First-principles data

- TiCuAl₂ (space group #44): GGA-PBEsol atomic volume 14.6 Å³/atom